DFT results

DFT-PBEsol predicts that Sc2In2Al3N7 (space group R3m) (-3% biaxial strain in the (0001) plane) has a harmonic mean of the directional hole effective masses of 0.591 m₀, a total energy per atom referenced to zero strain of 32.70 meV/atom and an avg. in-plane stress (+ = tension) of -17.51 GPa.

DFT-PBE predicts that MnTi2SnO6 (space group R3) (+2% biaxial strain in the (0001) plane) has a magnetic moment of 0.50 Bohr magnetons per atom.

DFT-r2SCAN gives InGaN2 (space group P3m1) (remark: without LO-TO splitting) a highest-frequency Γ mode without LO–TO splitting of 661 1/cm.

DFT-PBEsol predicts that Pd4GeSi (space group C2/m) (-1.2% biaxial strain in the (001) plane) has a volume of 15.5 Å³/atom.